[r2SCAN with a full core hole] In-Ga-Zn oxide (amorphous, 2:3:1 metal atomic ratio), O atom (neighbours Ga at 1.85 Å (which has 4 O), Zn at 1.98 Å (5 O), In at 2.07 Å (4 O)), pristine, quenched model 2, 1 eV broadening, energies calibrated against the measured ZnO peak (remark: not checked against measurements; a learned potential made the glass): peak absorption cross section at the oxygen K edge (1st peak out of 3) = 1.24 Mb, σ_abs at O K-edge peak 2 of 3 = 0.77 Mb, O K-edge XANES peak cross-section (peak 3 of 3) = 0.46 Mb
[RPBE on r2SCAN+rVV10 geometries] short-circuited TiN(111)/Hf₀.₅Zr₀.₅O₂(001)/TiN(111) capacitor with a polar Pca2_1 film and Ti-terminated electrodes, 8 cation planes thick, ordered alloy, rock-salt TiN strained to fit the film, abrupt single-domain model, polarization counted from cubic fluorite, with 1 O removed for each outermost cation at its top interface, polarized away from the top interface (remark: the same calculation in HSE06 missed its lab check; the film became distorted at an interface): n-type SBH (polarization into the interface) = 0.36 eV
[r2SCAN on HSE06 geometries] cubic Y2O3 (Ia-3), Ge on Y's site next to Zr on Y's site, charge +1, spin 1/2, on the Y site with 6 O at a mean 2.28 Å and the Y site with 6 O at a mean 2.28 Å, about C1 symmetry, nucleus: Y with 6 O at 2.22 to 2.37 Å, 3.81 Å from the atom with the most spin (remark: this charge is never the stable one): Voronoi atomic spin population ρ = 0.009 electrons
[DFT-r2SCAN] cubic Al (No. 225), decohesion at a (111) layer of copper atoms substituting for aluminum, Cu in the uncleaved crystal, Cu areal density 3.63 nm⁻², i.e. 1 per 4 primitive 2D cells, uncharged cell, interlayer spacing 2.30 Å at the cut (remark: estimated from the stress that remains): expansion perpendicular to the sheet = -0.08 Å